At the MACE-MPA-0 (machine-learned potential) level, a neutral vacancy on the sulfur sublattice in P3SZr4 (R-3m) (32-site supercell, all Δμ = 0 relative to the elemental phases) shows a formation energy of 2.75 eV.
At the r²SCAN+D4 level, a tellurium dopant on a chlorine site in AgCl6Cs2In (I4/mmm) (substitution level 1/18) shows a substitution energy of 3.38 eV.
At the HISS level, Pd3RuSc4(110) (P4/mmm) (film 11.3 angstroms in thickness) shows a calculated band gap of 0.00 eV.
At the HSE06 level, the (100) surface of Fe4CoPt3 (I4/mmm) (7.5 Å film) (remark: doubtful: the cells may be in different spin or electronic states, so their differences needn't come from the stated change) shows a magnetic moment of 2.03 μB/atom.
According to HISS, ordered LaAg2In0.5Ga1.5 (P-4m2) has a density of states within about 0.4 eV of the Fermi level of 0.453 states/eV per atom.
At the SCAN level, Cl substituting for O (next to 3 Ir) in MoIr3O8 (R-3) (1 in 16) (remark: doubtful: it includes the strain energy of another functional's geometry) shows a substitution energy of 2.87 eV.
According to PET-OMat-S (machine-learned potential), CaPZn (C2/m) has a lowest optical phonon at the zone centre (negative if imaginary) of 111.7 cm⁻¹.
At the TPSS level, AgCrSe3Sr (P21/m) (remark: doubtful: it includes the strain energy of another functional's geometry) shows a formation energy of -0.92 eV/atom.
At the MACE-MPA-0+D3(BJ) (machine-learned potential) level, SSb2SeTe (C2/m) shows a lowest optical phonon at the zone centre (negative if imaginary) of 48.31 cm⁻¹.
At the PBEsol level, neutral antisite calcium on the bismuth sublattice in Bi3Ca5O12 (P-62m) (40-site supercell, all Δμ = 0 relative to the elemental phases) shows a formation energy of -1.86 eV.
According to r2SCAN, VPt4 (I4/m) has a lattice constant a of 6.186 Å, a lattice constant c of 3.859 Å, a density of 18.70 g/cm³, a mean distance to the nearest neighbour of 2.715 Å and a shortest distance between two atoms of 2.712 Å.
According to PBEsol, AuHfNTi(001) (Cmcm) (film 6.4 angstroms in thickness) has a surface energy of 1.95 J/m2.
According to r2SCAN, the (010) surface of RbCl2F (Cm) (4.6 Å film) has an ionization potential of 6.90 eV.
At the v2-sregTM level, the (111) surface of V (Fd-3m) (9.9 Å film) shows a density of states within about 0.2 eV of the Fermi level of 0.971 states/eV per atom.
At the HSE03 level, neutral antisite iron on the rhodium sublattice in FeNb6Rh (Pm-3) (32 atoms/cell) shows a density of states within about 0.4 eV of the Fermi level of 0.571 states/eV per atom.
At the MS-B86bl level, a barium dopant on a strontium site in CuGaNiSr (R3m) (substitution level 1/8) shows a density of states within about 0.4 eV of the Fermi level of 0.530 states/eV per atom.
According to HSE06, a neutral Mg-on-P antisite (site 1 of 3) in Mg5P8 (C2/m) (26-atom cell) has a calculated widest gap near the Fermi level of 0.454 eV and a calculated gap between filled and empty levels of 0.000 eV.
According to HSE03, a neutral vacancy on the oxygen sublattice (next to 2 Nb) in NbO5Ta (Pm) (28 atoms/cell) (remark: doubtful: the moment doesn't fit the electron count, so bands are partly filled on this k-mesh) has a calculated widest gap near the Fermi level of 2.623 eV, a calculated gap between filled and empty levels of 0.000 eV, a net spin moment of the cell of 0.750 μB and a largest spin moment on one atom of 0.436 μB.
According to PBEsol, MnNi5(10-10) (P-62m) (film 3.7 angstroms in thickness) has a work function of 4.58 eV.
At the BLYP level, Al3Cu2RhZr3 (P-62m) (remark: doubtful: it includes the strain energy of another functional's geometry) shows a formation energy of -0.58 eV/atom.
At the MACE-MPA-0 (machine-learned potential) level, W4IrRh3Ni16 (P-43m) shows a shear modulus (Hill average) of 135.2 GPa, a Young's modulus (Hill average) of 352.5 GPa, a highest zone-centre vibration of the computed cell of 399.3 cm⁻¹, an energy of mixing from WRhNi4 and WIrNi4 in the F-43m structure of -0.041 meV/atom, a Poisson's ratio (Hill average) of 0.304 and a longitudinal speed of sound in a polycrystal of 6.190 km/s.
According to r²SCAN+rVV10, Ta substituting for Ti (next to 8 Ga and 4 Ti) in Ti3Ga5 (Pmmm) (1 in 12) (remark: doubtful: it includes the strain energy of another functional's geometry) has a substitution energy of 0.58 eV.
According to r2SCAN, neutral antisite gallium on the arsenic sublattice (site 2 of 3) in ordered GaP0.125As0.875 (Fmm2) (32-site supercell, all Δμ = 0 relative to the elemental phases) (remark: doubtful: the k-mesh, or the interpolation on it, may be too coarse) has a formation energy of 2.15 eV.
According to r²SCAN+SOC, Ca2InPd(110) (P4/mmm) (film 5.0 angstroms in thickness) has a work function of 3.03 eV.
At the r²SCAN+SOC level, a neutral vacancy on the platinum sublattice in AlCuPt2 (I4/mmm) (32-site supercell, all Δμ = 0 relative to the elemental phases) (remark: doubtful: it includes the strain energy of another functional's geometry) shows a formation energy of 1.90 eV.
According to mBEEF, In8Zn(101) (I4/mmm) (film 8.2 angstroms in thickness) (remark: doubtful: it includes the strain energy of another functional's geometry) has a surface energy of 0.28 J/m2.
According to HSE12s, a (10-10)-cut slab of CrIr5 (~12 Å thick ({11-20} of the parent hexagonal lattice), outermost Ir replaced by Rh) has a work function of 4.05 eV.
According to r²SCAN+SOC, a germanium dopant on a silicon site in Cu7Si (Fm-3m) (substitution level 1/4) (remark: doubtful: it includes the strain energy of another functional's geometry) has a substitution energy of 0.38 eV.
At the PBEsol level, N4Zr3(11-20) (R-3m) (film 5.1 angstroms in thickness) shows a surface energy of 2.36 J/m2.
According to HSE03, neutral antisite gold on the titanium sublattice in Au3Pd4Ti (I4/mmm) (32 atoms/cell) has a density of states within about 0.4 eV of the Fermi level of 0.364 states/eV per atom.
At the PBEsol level, AuBaMg2Si (I4mm) shows a density of states within about 0.2 eV of the Fermi level of 0.400 states/eV per atom, a shear modulus (Hill average) of 30.75 GPa, a Young's modulus (Hill average) of 77.80 GPa, an elastic constant C11 of 99.51 GPa, an elastic constant C12 of 22.64 GPa and an elastic constant C13 of 41.51 GPa.
According to r2SCAN, a neutral vacancy on the boron sublattice in ordered Nb2In0.5Ga0.5B (P-6m2) (32-site supercell, all Δμ = 0 relative to the elemental phases) has a formation energy of 3.29 eV.